Simulation summary

rev-vdW-DF2 predicts that the CH3OH* fragmentation step giving CH3* + OH* on an Mo(111) slab (remark: this method missed its lab check) has an activation barrier from the adsorbed reactant of 0.96 eV and an energy of the transition state relative to the gas-phase reactant of 0.06 eV.
r²SCAN+rVV10//rev-vdW-DF2 predicts that the reaction Mo(H2O)N* → MoN* + H2O* on Mo/N-terminated β-Mo2N(001) (remark: the same calculation in rev-vdW-DF2 missed its lab check) has an activation barrier from the adsorbed reactant of 0.66 eV.